Computed values

* zinc blende GaN with Lu on 25% of the cation sites, stress-free, one quasi-random Ga36Lu12N48 cell: HSE06 on r2SCAN+rVV10 geometries (remark: this method missed its lab check) theoretical band gap (counting any defect levels) 3.19 eV